Simulation summary

| Compound | Symmetry | Method | Result | measured |
|---|---|---|---|---|
| rock-salt CsBr | Fm-3m | DFT (LDA) | K0 17 GPa | CsBr (Pm-3m): bulk modulus = 15.6 GPa (adiabatic) |
| rhombohedral Hf3S | R-3c, #167 | rev-vdW-DF2 | lowest zone-center optical phonon frequency (negative if imaginary) 58.49 cm⁻¹ | - |